Computed values

## bare monoclinic HfO2(-111), C atom (in C3H7O; bonded to 3 H and C; one of 2 alike) of the adsorbed product of the step Ti(OiPr)4 → Ti(OiPr)3* + OiPr*, coverage 0.76 per nm²
r²SCAN ΔSCF on r²SCAN+rVV10 geometries results
remark: its lab check passed, but had no case like this; the product may have lower forms
C 1s BE (vs. E_vac of the adsorbate-free surface, one-point calibration to experiment): 289.56 eV

## SiC [P63mc], cleavage on the (0001) plane, 6H polytype, cut between atomic planes 1.89 Å apart, with Si outermost on one side and C on the other
r²SCAN results
remark: on a k-mesh that may miss the band edges
calculated band gap at a rigid opening of 1.05 Å: 0.68 eV
calculated band gap at a rigid opening of 1.4 Å: 0.41 eV
calculated band gap at a rigid opening of 1.9 Å: 0.52 eV
calculated band gap at a rigid opening of 2.6 Å: 0.53 eV
calculated band gap at a rigid opening of 3.6 Å: 0.37 eV

## Si-for-Ni substitution in amorphous Ni₅₅W₄₅, site-averaged
RPBE on r²SCAN geometries results
remark: the same calculation in r2SCAN missed its lab check; a learned potential made the glass; only 2 sites gave a value; sites were chosen for an easy hop of the host's atom
ΔQ relative to Ni self-diffusion (ΔEm − Eb, vacancy mechanism, Eb > 0 for attraction): -0.01 eV

## the aqueous cleavage of the Ge-Ge bond of Ge(GeH3)(OH)2-GeH3 (a cluster model of germanium) by HF, 6 further explicit waters, etchant at 1 mol/L, an alternative to the lowest path found, direct path with no adduct
ωB97M-V/C-PCM//B3LYP-D4 results
remark: this method missed its lab check; ωB97M-V's barriers for Ge and SiGe are far above those from measured etch rates
ΔG‡(25 °C, largest rise from reactants or any earlier minimum): 132.1 kJ mol⁻¹

## zincite (ZnO), substitutional Co impurity at the Zn site (CoZn), charge q = 0, 2S = 3, n_def = 1×10²⁰ cm⁻³, direction-averaged
r²SCAN + T-matrix and Boltzmann transport results
remark: this method missed its lab check; leaves out scattering by the defect's spin or reorientation; the change in the bonds probably reaches beyond the atoms calculated
lattice contribution to the thermal conductivity at 200 K: 81.7 W/mK
lattice contribution to the thermal conductivity at 400 K: 32.9 W/mK
lattice contribution to the thermal conductivity at 600 K: 19.6 W/mK

## alpha-Si₃N₄, substitutional C impurity at the Si site (CSi), Wyckoff position 6c, coordinated by 4 N at an average distance of 1.74 Å
r²SCAN with HSE06 band edges results
maximum stable charge state, q_max: 1 e

## OH-terminated α-cristobalite SiO₂(101) with 4.9 single Si-OH groups per nm², band of the bend of OH bonded to Si (the 2nd highest in wavenumber of 3 such; one mode per cell) at the reacting site before the step Mg-O-H* + HfCl4 → Mg-O-HfCl3* + HCl (earlier: MgCp2 binds at O-H and loses Cp as CpH, then H2O replaces the grafted group's Cp with OH, releasing CpH), 1.6 nm² surface cell
rev-vdW-DF2 results
remark: such values missed their lab check in r2SCAN+rVV10; other bonds also changed, which the equation doesn't show
harmonic wavenumber: 991 cm^-1

## sapphire (Al₂O₃), Mo interstitial (Moᵢ), μ_tot(q = +3) = 3 μB, μ_tot(q = +2) = 2 μB
r²SCAN results
remark: the same atoms are lower as another defect; this method missed its lab check
(+3/+2) defect level above the top of the valence band: 2.15 eV
(+3/+2) defect level below the bottom of the conduction band: 5.00 eV

## molybdenite (MoS₂) [P6₃/mmc, No. 194], substitutional C impurity at the S site paired with a substitutional C impurity at the S site (CS–CS), 2H polytype, at the measured lattice, charge -2, D3h symmetry, atom: the other of the defect's two C, with 1 C and 3 Mo as neighbours
r²SCAN results
Einstein frequency along the stiffest axis (all other atoms fixed): 678 cm^-1
single-atom vibrational frequency along the axis of intermediate stiffness with all other atoms frozen: 674 cm^-1
lowest principal Einstein frequency of the atom with the rest of the lattice held fixed: 573 cm^-1

## ZrN [Fm-3m], in shear on (110) along [1-10], other stresses relaxed
r²SCAN results
remark: past the first instability in r2SCAN
length of the most stretched Zr–N bond at 14% shear strain: 2.496 Å
length of the most stretched Zr–N bond at 17.5% shear strain: 2.560 Å
length of the most stretched Zr–N bond at 18.8% shear strain: 2.585 Å
length of the most stretched Zr–N bond at 21% shear strain: 2.627 Å
length of the most stretched Zr–N bond at 24.5% shear strain: 2.696 Å

## h-BN, vacant B site (VB), total magnetization (μB): 1 for q = -2, 0 for q = -3, metastable minimum for q = -3
DD-r²SCAN results
remark: an unsure charge correction; such barriers missed their lab check, and real ones can be far lower
classical electron-capture energy barrier from the crossing of the configuration-coordinate curves, initial charge -2: 0.26 eV
nonradiative electron capture barrier in the Marcus approximation, charge state -2 before capture: 0.12 eV

## Si-C bond cleavage of the Si(OH)₃-C₆H₅ cluster by the OH⁻ anion in aqueous solution (pristine or plasma-exposed low-k film model), plus 3 explicit H2O, etchant conc. 1 M, proceeding associatively
r²SCAN-D4/SMD//B3LYP-D4 results
remark: this method missed its lab check; B3LYP-D4 and ωB97M-V disagree, so the saddle may be misplaced
ΔG‡(25 °C, largest rise from reactants or any earlier minimum): 118.6 kJ mol⁻¹
log₁₀(k_TST/s⁻¹) per bond (25 °C, [etchant] = 1 M): -8.0

## Al(CH3)2Cl adsorbed on Al-terminated RuAl(100) precovered with 1.9 chd per nm², 1.61 nm² cell, chd: 1,3-cyclohexadiene
optB88-vdW//rev-vdW-DF2 results
remark: the same calculation in rev-vdW-DF2 missed its lab check on clean surfaces; the clean surface's cell may differ in width
adsorption energy penalty vs. the clean surface (positive = weaker binding): -0.08 eV

## CoSi₂(111) (Si-terminated)/WC-type TaN(0001) (N-terminated) CSL interface with Ta in place of Co, solute coverage 1 atom per 0.86 nm², 7:12 coincidence cell, 10.9° rotation, TaN strained -2.2% and -2.2%
PBEsol results
remark: the same calculation in r2SCAN missed its lab check; an idealized interface, with no sites tried inside the TaN; may depend strongly on the coverage; a lower structure may exist; the clean interface may be only metastable; the conductor would break within itself first; the fracture surfaces are metastable
ΔW_sep per solute atom (Rice-Wang), solute on the CoSi₂ fracture surface, negative for embrittlement: 2.46 eV

## indium gallium oxide (amorphous, 3 In per 1 Ga), O atom (bonded to 3 In at 2.01 to 2.05 Å), defect-free quenched configuration #5
r²SCAN with semicore states results
remark: such values missed their lab check; a learned potential made the glass
¹⁷O quadrupolar coupling constant C_Q: 4.99 MHz

## oxygen interstitial (O_i) in the vicinity of the monolayer MoS₂/a-HfO₂ interface, 0.1 Å into the monolayer MoS2 from interface 1, bonded to 1 S at charge 0, bonded to 1 H + 1 Hf at charge -2
HSE06+D3(BJ) results
remark: one site in one model; a metastable level; the defect moves or rebonds away from this site; this method missed its lab check
ε(-1/-2) − E_VBM (monolayer MoS₂): 1.09 eV
(-1/-2) defect level below EC of 1L MoS₂: 1.03 eV
-1/-2 trap level above the valence band edge of amorphous HfO₂: 1.91 eV
conduction band minimum of amorphous HfO₂ minus the (-1/-2) charge transition level: 3.64 eV

## bare (0001)-oriented Ru, band of the twist of CH2 bonded to C and three Ru (one mode per cell) at the reacting site after the step ZnEt2 → ZnEt* + Et*, 1.0 nm² surface cell
r²SCAN+rVV10 results
remark: the product may have lower forms
band composition (share of the assigned motion): 76 %

## CH₃CH₂OH* → CH₃CHOH* + H* on Rh(111) with 2.5 nm⁻² of preadsorbed N,N'-dimethylacetamidinate, 1.57 nm² cell, Me-amd: N,N'-dimethylacetamidinate
harmonic transition-state theory on RPBE//rev-vdW-DF2 results
remark: the reactant is unbound in this method, so this means little
log10(k1/s⁻¹), forward step, T = 200 °C: 2.3
log10(k1/s⁻¹), forward step, T = 300 °C: 4.1
log10(k1/s⁻¹), forward step, T = 400 °C: 5.3

## a-Zr₂Al₂O₇, one H2 molecule, at one cell's bottleneck, in a ring of 2 Al, 3 Zr and 5 O atoms, centred 1.23 Å from the nearest atom of the undisturbed glass, closest contact H to O 1.71 Å
PBE0-D3(BJ) on r²SCAN+rVV10 geometries results
remark: not checked against measurements; a learned potential made the glass; bonds of the glass change; for the intact gas, which may also react with the glass; one of the path's saddles is unconfirmed, so the barrier may be too low; a lower path may be missing
permeation activation energy EP (maximum along the most favorable pathway through the glass, measured from the free gas): 2.03 eV
diffusion barrier (highest point on the lowest-barrier path through the glass, relative to the lowest-energy site): 1.76 eV

## reaction of adsorbed MoBr₄ with adsorbed hydrogen to form adsorbed MoBr₃ and adsorbed HBr on Mo/Si-terminated tetragonal MoSi₂(110)
harmonic transition-state theory on r²SCAN+rVV10//rev-vdW-DF2 results
remark: the same calculation in rev-vdW-DF2 missed its lab check on barriers; the saddle is only one stage's, and another may be higher; DFT didn't follow the whole path; the saddle is mainly another motion than the bond's breaking
log10(kf/s⁻¹) at 200 °C, per site at unit coverages: -7.9
log10(kf/s⁻¹) at 300 °C, per site at unit coverages: -4.2
log10(kf/s⁻¹) at 400 °C, per site at unit coverages: -1.6
log10 kb (s⁻¹ per site, unit coverages) at 300 °C: 11.0

## rutile GeO2 [P42/mnm], Ru on Ge's site, charge +1, spin 3/2, about D2h symmetry, nucleus: O with 3 Ge at 1.88 to 1.91 Å, 3.92 Å from the atom with the most spin, mean of 8 alike
HSE06 results
isotropic ¹⁷O HFCC: -0.47 MHz
¹⁷O anisotropic HFCC A_aniso (A∥ = A_iso + 2A_aniso): -0.38 MHz
¹⁷O quadrupole coupling constant: 8.00 MHz
asymmetry parameter η: 0.11
site spin magnetisation (Voronoi-cell integration): 0.004 electrons
PAW-sphere p spin population of the atom: 0.003 electrons

## the aqueous cleavage of the Si-N bond of SiF3-NHBH2 (a cluster model of SiBN) by F⁻, 3 further explicit waters, etchant at 1 mol/L, associative path
ωB97M-V/SMD//B3LYP-D4 results
remark: this method missed its lab check; ωB97M-V's Si-N barriers are far below those from measured etch rates
contribution of the gas-phase electronic energy to Δ‡G at T = 25 °C: 191.3 kJ mol⁻¹
implicit solvation contribution to the free energy barrier at 25 °C: -117.5 kJ mol⁻¹
ΔZPE‡ at 25 °C: -7.6 kJ mol⁻¹
thermal enthalpy term in the activation free energy at 25 °C: -8.3 kJ mol⁻¹
entropy term (-TΔS) of the free energy barrier at 25 °C: 18.5 kJ mol⁻¹

## reaction Ir(EtCp)(chd)(g) + 9/2 CH3OH(g) → Ir(s) + 13/2 C2H4(g) + 9/2 HCHO(g), chd: 1,3-cyclohexadiene
CCSD(T) with measured sublimation enthalpies results
reaction enthalpy ΔH at T = 298 K: 5.93 eV

## reaction Si2Cl6* → 2 SiCl3* on Co/Si-terminated CoSi(100) precovered with 1.9 (EtCp) per nm², supercell area of 1.56 nm²
rev-vdW-DF2 results
remark: this method missed its lab check on clean surfaces' barriers; the barrier may be far too high, as the top wasn't joined to the reactant; no saddle, as the path falls straight to the products
forward barrier on the proposed reaction coordinate, measured from the adsorbed reactant: 1.04 eV
maximum energy along the proposed reaction path, relative to the gas-phase reactant: -0.41 eV